## NbTiN$_{2}$ in P4/mmm
PBEsol results
V/N: 9.9 Å3/atom

## Al$_{6}$Ni$_{2}$Rh in C2/m, at a pressure of 15 GPa
TPSS results
V/N: 14.2 Å3/atom

## HfPtS2Se2 in Pm
PBE results
average electron effective mass: 0.49 m₀

## InLiCs$_{2}$Br$_{6}$ in P4/mmm
MACE-MPA-0 (machine-learned potential) results
bulk modulus B: 14 GPa

## Ga$_{2}$PtIrSc$_{4}$ in R-3m, +0.8% isotropic strain within the (0001) plane
PET-OMat-S (machine-learned potential) results
strain-induced change in total energy: 1.405 meV per atom
average in-plane normal stress (+ tensile, − compressive): 1.526 GPa

## Sn2SiN4 in Fd-3m
PBEsol results
bulk modulus B: 218 GPa

## zinc-blende ZnS in F-43m
HSE06 results
calculated band-gap energy: 3.24 eV
experimental value: band gap = 3.6 eV (sphalerite)

## ordered Ge$_{0.25}$Si$_{0.75}$ in P3m1
GW (G0W0@PBE) results
calculated minimum direct energy gap: 1.206 eV

## Sn$_{2}$VTaS$_{6}$TeSe in P3m1, +2.4% (0001) biaxial strain, out-of-plane dimension fixed
HSEsol results
largest on-site spin moment: 1.663 μB

## BeTeO$_{4}$ in I-4
PBEsol results
Voigt–Reuss–Hill shear modulus: 17.15 GPa
Young's modulus (Voigt–Reuss–Hill average): 40.72 GPa
elastic stiffness c11: 54.11 GPa
elastic stiffness c12: -9.46 GPa
elastic stiffness c13: 17.02 GPa

## As$_{2}$Se$_{3}$ (diarsenic triselenide), 2D sheet, +2.4% in-plane uniaxial strain perpendicular to the shortest lattice vector
PBE results
EA: 4.53 eV

## Nb$_{2}$LiRbO$_{6}$ in R3
PBE results
V/N: 16.6 Å3/atom